tetragonal WSi2 [I4/mmm, No. 139], (001) surface
functional: DFT-PBEsol
surface formation energy: 2.82 J m-2

MoSi2-type HfPd2
functional: DFT (r2SCAN)
V/N: 16.8 Å³/atom